tetragonal InScY2F12 (I-42m, No. 121) was studied in HSE03 (remark: doubtful: it includes the strain energy of another functional's geometry), where its E_mix (ref. YScF6 and YInF6, both C2) equals -1.691 meV atom⁻¹.